Calculated properties

## Zn on Al's site near the interface of amorphous Al2O3 on amorphous InGa3Zn2O8, 0.2 Å into the amorphous Al2O3 from interface 2, at a site bonded to 4 O
DFT (r2SCAN) results
remark: one site in one model; shallow levels aren't counted
equilibrium charge state for EF = E_VBM of a-InGa₃Zn₂O₈: 1 e
stable charge state at the CBM of amorphous InGa₃Zn₂O₈: -1 e